Simulation summary

Crystal, Symmetry, Theory, N(E) within ~0.2 eV of EF [states/eV per atom]
tetragonal intermetallic Ti3Fe2Pt, P4/mmm, DFT-HSE06, 0.338